rev-vdW-DF2 predicts that the reaction HfI4(g) + 2 SiH3N(CH3)2(g) → HfSi2(s) + 2 CH3NCH2(g) + 4 H2(g) + 4 I(g) (remark: this method missed its lab check, putting depositions too far uphill) has a reaction energy without zero-point or thermal corrections of 10.31 eV, a Gibbs free energy change at 200 °C for gaseous reactants and products each at 1 bar of 6.18 eV, a Gibbs free energy change at 300 °C for gaseous reactants and products each at 1 bar of 5.41 eV and a Gibbs free energy change at 400 °C for gaseous reactants and products each at 1 bar of 4.64 eV. rev-vdW-DF2 predicts that the band of the symmetric C-H stretch of CH3 bonded to C (mixed with the symmetric C-H stretch of CH2 bonded to C and O; one mode per cell) at the reacting site after the step O-H* + SiMe3(OEt) → O-SiMe2(OEt)* + CH4 on OH-terminated amorphous SiO2 (4.1 OH nm⁻²) (1.5 nm² surface cell) (remark: such values missed their lab check in r2SCAN+rVV10; one small patch, and a learned potential made the glass; the product may have lower forms) has a harmonic wavenumber of 2945 cm^-1. ωB97M-V//ωB97X-D3(BJ) gives the product complex of the gas-phase ligand exchange Ru(acac)2(CO)2 + AlCl3 → Ru(acac)Cl(CO)2 + Al(acac)Cl2 (singlet; acac: acetylacetonate) (remark: not checked against measurements) an enthalpy relative to the separated reactants at 298 K of -205.4 kJ mol⁻¹. r²SCAN+rVV10 predicts that GaN with dual cation substitution by Ca (16.7%) and Si (16.7%) in the layered-hexagonal (h-BN-type) phase, layers held planar (epitaxial constraint: wurtzite-phase (0001), biaxial strain +2%, single quasirandom configuration, Ga32Ca8Si8N48) has an effective coordination number of Ga of 3.4, a mean bond distance of Ga to its bonded neighbours of 1.912 Å, an effective coordination number of Ca of 4.5, a mean bond distance of Ca to its bonded neighbours of 2.245 Å, an effective coordination number of Si of 3.7 and a mean bond distance of Si to its bonded neighbours of 1.768 Å. ωB97X-D3(BJ) gives gaseous SeCl(NHtBu) (name: (tert-butylamido)chloroselenium) a Hirshfeld atomic charge of Se of 0.15 e, a Hirshfeld atomic charge of Cl of -0.18 e and a Hirshfeld charge of the NHtBu ligand of 0.02 e. r²SCAN+rVV10 gives ZrO2 (polar orthorhombic Pca2₁) doped with Nd on 6.25% of the cation sublattice and charge-balanced by vacancies on 1.56% of O sites (in-plane lattice fixed to the polar phase's (111) plane at +2% biaxial strain, most stable orientation of this phase, one Zr30Nd2O63 special quasirandom structure) a mean atomic charge of Nd from Bader analysis of 2.21 e, a mean atomic charge of Zr from Bader analysis of 2.69 e and a mean atomic charge of O from Bader analysis of -1.35 e. r²SCAN ΔSCF on r²SCAN+rVV10 geometries predicts that an N atom (bonded to H and 2 C, and to Hf of the surface) of intact adsorbed HNMe2 on HfO2(001) (monoclinic, clean surface) (0.95 nm⁻² coverage) (remark: its lab check passed, but had no case like this; the surface is metastable, as it has a lower form) has a N 1s core-level binding energy (CLBE, from the surface's pre-adsorption vacuum level, aligned to one measured peak) of 405.86 eV. HSE06 on r²SCAN geometries predicts that an excess Ni atom in non-crystalline Ga2O3 (total charge +2, EF halfway between the band edges, sample mean over cells with the metal at each cell's lowest-energy site) (remark: not checked against measurements; a learned potential made the glass) has a solution energy relative to a free Ni atom of -5.67 eV. r²SCAN predicts that the Cl-N complex (off-center substitutional Cl at the Ru site, interstitial N) in ruthenium metal (Ru) in P6_3/mmc (96-atom host supercell) (remark: not checked against measurements; may include binding to the vacancy beside Cl; the interaction reaches far, so further shells and periodic images may matter; only an order of magnitude, with no vibrational entropy) has a log10 of the equilibrium association constant K = [XY]/([X][Y]) in dilute solution at 100 °C (pair and free-solute concentrations per host atom) of 15.0 and a log10 of the equilibrium association constant K = [XY]/([X][Y]) in dilute solution at 400 °C (pair and free-solute concentrations per host atom) of 8.5. RPBE//rev-vdW-DF2 predicts that the reaction Al(iPr-amd)Cl* → AlCl* + iPr-amd* on Al/Cu-terminated η2-CuAl(001) (axes b < c < a) (iPr-amd: N,N'-diisopropylacetamidinate) (remark: DFT didn't follow the whole path) has a reaction barrier measured from the adsorbed reactant of 1.16 eV. ωB97M-V//r²SCAN+rVV10 predicts that the ligand transfer F* + SiCl2(CH3)2 → Cl* + SiFCl(CH3)2, which hands Cl to a top Hf atom (originally bonded to 6 F) on a-HfF4 (1.39 nm² supercell) (remark: r2SCAN+rVV10 missed its lab check on barriers; a more strongly bound state lies off this path; one site of one small amorphous model) has a largest cumulative energy rise from any state to a later one on the reaction and desorption pathway of 0.78 eV. rev-vdW-DF2//r²SCAN+rVV10 gives Ta(NMe2)5 adsorbed on a free monolayer of WS2 (undissociated, 0.72 molecules/nm²) (remark: not checked against measurements) an E_ads (negative for stable adsorption) of -0.75 eV. G0W0@ωB97X-D3(BJ)//ωB97X-D3(BJ) gives gaseous SiMe(NC4H8) (name: methyl(pyrrolidino)silicon) a vertical ionization energy from occupied level 13 (counted from the HOMO, degenerate levels as one) of 19.6 eV. r²SCAN+rVV10 gives the band of the Mo-F stretch of F bonded to Mo and Rh (the higher in wavenumber of 2 such; one mode per cell) at the reacting site after the step MoF6 → MoF5* + F* on Rh(111) with no preadsorbed species (1.0 nm² surface cell) (remark: not checked against measurements; the product may have lower forms) an out-of-plane IR intensity per cell of 16 km/mol. r²SCAN+rVV10 gives the etch step *InCl + HCl(g) → *InCl-Cl + H (on 1 As) (HCl splitting its H-Cl bond; once the site has reacted with 1 HCl) on clean In0.5Ga0.5As(110) (cell area 1.46 nm²) (remark: the alloy is an ordered stand-in) a change in zero-point energy upon adsorption, before reaction of 0.02 eV. HSE06 on r²SCAN+rVV10 geometries gives Pca2₁ ZrO2 with 6.25% Sn on the cation sites (uniform cation-plane-crossing switching path through Pbcm (oxygen crosses), (001) film, ε_biax = 0%, one quasirandom Zr30Sn2O64 cell) (remark: not checked against measurements) a ΔEsw (switching barrier) of 167.8 meV per formula unit.